Simulation summary

| Crystal | Space group | System | Theory | Result |
|---|---|---|---|---|
| Y3Fe2B2N3 | I4/mmm | (100) surface, 3.4 Å film | HSE06 hybrid DFT | density of states within about 0.2 eV of the Fermi energy 0.273 states/eV per atom; highest spin magnetic moment among all atomic sites 2.885 μ_B |
| orthorhombic Ir2Ti | Cmmm, No. 65 | (100) facet, thickness t = 7.7 Å | r2SCAN+rVV10 | density of states within about 0.2 eV of the Fermi energy 0.829 states/eV per atom |
| trigonal TaHfN2 | P-3m1, No. 164 | (10-10) facet, thickness t = 10.3 Å | r2SCAN meta-GGA | density of states within about 0.2 eV of the Fermi energy 0.080 states/eV per atom |
| tetragonal GaNi2V | I4/mmm, No. 139 | (100) facet, thickness t = 7.8 Å | DFT (PBEsol) | density of states within about 0.2 eV of the Fermi energy 0.993 states/eV per atom |